Simulation summary

Compound & Space group & Functional & Formation energy [eV per atom] \\
\hline
Al$_2$PtIr & No. 65 & N12 & -0.93 \\